crystal	space group	case	theory	result	measured
ThMo6Se2S6	R-3	-	DFT-HSE06	theoretical band gap E_g 1.30 eV	-
calcium nickel cobalt oxide (CaNiCo2O6)	Cm	-	DFT-HSE06	theoretical band gap E_g 2.95 eV	-
titanium niobium silicide (Ti2NbSi)	Cmcm	-	DFT-r2SCAN	cell volume per atom 16.3 Å^3/atom	-
intermetallic LuPd2Cu2	Cmmm	spin-orbit: if heavy	the Boltzmann equation for a metal (on r²SCAN's electron-phonon coupling, with PBEsol's spin-orbit correction)	r2SCAN electron-phonon resistivity at 300 K, SOC-corrected where applicable 12.06 micro-ohm cm; phonon-limited resistivity at 300 K along the most conductive direction (r2SCAN, with any spin-orbit correction) 8.78 micro-ohm cm; ratio of worst-direction to best-direction resistivity in r2SCAN, after any SOC correction 1.91; electron MFP at 300 K (r²SCAN, incl. SOC correction if any) 17.0 nm; τ_Drude (300 K, r2SCAN, SOC-corrected where applicable) 22.7 fs; r2SCAN resistivity of a square wire of width 8 nm at 300 K, including any spin-orbit correction 16.7 micro-ohm cm	-
palladium silicide (Pd2Si)	Pnma	-	DFT-r2SCAN	mass per unit volume 9.39 g/cm3; decomposition energy (negative if stable) -101 meV atom⁻¹; cohesion energy 4.97 eV atom⁻¹; N(E_F) 0.19 per eV per atom	Pd2Si (hexagonal, large cell, P-62m): density = 9.46 g/cm³
NaGa3N3H	P3m1	(11-20) slab	DFT-r2SCAN	valence band maximum below the vacuum level 3.79 eV	-
vanadium oxide (VO)	Pmmn	-	Meep, on r²SCAN+U with the gap of HSE06	ER of the wire-grid polarizer (WGP) at 365 nm 0.4 dB; WGP transmission T (λ = 365 nm) 96 %	-
BiSbTe2Se2	Cm	temperature: 600, bands: hse06, carriers: electrons, doping: 19	perturbation theory (r²SCAN)	high-frequency dielectric constant used as input to AMSET 18.0	-
W5SbO18(NO2)	C2	-	r²SCAN+U	cell volume per atom 13.1 Å^3/atom	-
Sn3AsTe2	P-3m1	-	DFT-PBEsol	mass per unit volume 6.77 g/cm3; decomposition energy (negative if stable) 29 meV atom⁻¹; N(E_F) 0.51 per eV per atom	-
intermetallic Fe2NiBe2Ga	P4/mmm	-	DFT-r2SCAN	total magnetic moment per atom 0.00 μ_B/atom	-
scandium gallium nitride (Sc2GaN3)	Cmc21	-	DFT-r2SCAN	formation energy from the elements -1.47 eV atom⁻¹	-
Ti2NbTe6	P-31m	-	r²SCAN+rVV10	theoretical band gap E_g 0.00 eV	-
chromium tantalum nitride (CrTaN2)	P63/mmc	(21-30) slab	DFT-PBEsol	surface energy γ 2.65 J m⁻²	-
zinc platinum oxide (ZnPtO2)	P42/mmc	-	DFT-r2SCAN	mass per unit volume 9.77 g/cm3; decomposition energy (negative if stable) 98 meV atom⁻¹; cohesion energy 4.16 eV atom⁻¹	-
Ti7B10N2	R-3m	spin-orbit: if heavy	phonons alone in r²SCAN, at 300 K	intrinsic (phonon-limited) resistivity ρ at 300 K 28.49 micro-ohm cm; electron MFP at 300 K (r²SCAN, incl. SOC correction if any) 6.5 nm	-